Compound; Space group; Case; Theory; Remark; Result
antiperovskite Mn3PtN; Pm-3m; (111) surface, ending in half a plane of N over Mn3Pt; r2SCAN meta-GGA; -; electron work function 4.77 eV
ErW(CN)8·4H2O; P4/nmm; -; r²SCAN+rVV10; 4f levels left out; "E_exf per unit area 44.2 meV Å⁻²; per-atom exfoliation energy 79 meV per atom; E_exf (unrelaxed layer) 84.0 meV Å⁻²; depth of the monolayer valence band maximum below the vacuum level 6.87 eV"